Computed values

Task: estimate the HSE06 result for K9Y3Si12O32F2 (space group P-1, #2).
Answer: calculated direct band gap 6.48 eV and calculated Eg^SOC 6.48 eV

Task: estimate the r2SCAN+rVV10 result for TlSbSeS (space group P-1, #2).
Answer: electric field gradient (EFG) Vzz at selenium nuclei 25.2 ×10²¹ V/m², EFG asymmetry parameter η at the Se site 0.56, electric field gradient (EFG) Vzz at sulfur nuclei -10.5 ×10²¹ V/m², EFG asymmetry parameter η at the S site 0.84, S quadrupolar coupling constant CQ (absolute value) 17.6 MHz and maximum sulfur nuclear quadrupole resonance (NQR) frequency 9.79 MHz

Task: estimate the r2SCAN result for Mo6AlSn (space group Pm-3).
Answer: Sn 5p orbital occupancy per atom 2.8 and mean energy of the filled tin 5p states measured from the Fermi level -4.15 eV

Task: estimate the r2SCAN result for ScZnAl (space group P-6m2, #187).
Answer: bare conduction-electron plasma energy Ep 5.03 eV, lowest principal unscreened plasma frequency 4.77 eV, energy of the lowest plasmon mode 14.47 eV, interband transition threshold 0.36 eV, −Re(ε)/Im(ε) at a wavelength of 633 nm 0.09 and αs (opaque sample) 45 %